First-principles data

* CaOS3Sb2 in Cm, monoclinic: r2SCAN mean first-shell distance ⟨R⟩ for the Sb site 2.599 Å
* HfHgLaSb3 in P21/m, monoclinic: r2SCAN mean first-shell distance ⟨R⟩ for the Sb site 3.034 Å